DFT results

compound & space group & theory & result \\
\hline
Ba$_{2}$SiSe$_{4}$ & P2$_{1}$/m & DFT-r2SCAN & cell volume per atom 31 Å3/atom \\
TlSn2Se3 & Immm & r2SCAN+rVV10 & cell volume per atom 27 Å3/atom \\
Sc2CuSi2 & P4/mbm & DFT-r2SCAN & density 4.21 g/cc; energy relative to the most stable decomposition products 74 meV/atom; E$_{coh}$ 4.95 eV/atom; density of states at the Fermi energy 0.52 per eV per atom \\
TiMo$_{8}$ & I4/mmm & DFT-r2SCAN & net magnetization 0.0 Bohr magnetons per atom \\